DFT results

## Fe2O3 [R-3c]
BEEF-vdW results
remark: doubtful: the run may have ended in a false, metastable or unconverged electronic or spin state
magnetic moment: 0.40 μB per atom
observed: saturation moment per atom 0.002 μB (α (hematite), in a saturating field, along perpendicular to [111], weak ferromagnetic moment of canted antiferromagnet)

## SrLaIr2Ga2 [P-3m1], Cu substituting for Ir, 1 in 8
DFT-PBEsol results
near-Fermi-level density of states (DOS, window half-width ≈ 0.4 eV): 0.576 states/eV per atom

## CdMgSSe [Pm], bromine substituting for sulfur (next to 3 Cd and 1 Mg), 1/8 substitution
DFT-PBEsol results
energy of substitution: 0.98 eV

## SnGe4S2Se3 [R3m], (11-20) surface, 5.9 Å film
DFT (LDA) results
remark: doubtful: the cells may differ in a second way, such as a distortion that only some of them made, so their differences needn't come from the stated change
calculated bandgap: 0.51 eV